Within r2SCAN meta-GGA, W2IrB2 (Immm) is found to have a formation energy of -0.32 eV/atom.
Na8La2O7 (R-3m) was studied in r2SCAN meta-GGA, where its formation energy equals -2.04 eV/atom.
Within r2SCAN+rVV10, Cs2RbIrCl6 (Fm-3m) is found to have a formation energy of -1.74 eV/atom.
SrNi3O6 (R-3c) was studied in r2SCAN+U, where its formation energy equals -1.41 eV/atom.
Within r2SCAN+rVV10, CuTeSeBr (P21/c) is found to have a formation energy of -0.26 eV/atom.
Os2ZrSi (Fm-3m) (no spin) was studied in r2SCAN+rVV10, where its formation energy equals -0.45 eV/atom.
TiVRh4Ga2 (P4/mmm) was studied in GGA-PBE, where its formation energy equals -0.66 eV/atom.
Within GGA-PBE, Ba2Pb (Fm-3m) is found to have a formation energy of -0.49 eV/atom. When Ba2Pb (Pnma) is measured, the formation enthalpy is -201 kJ/mol.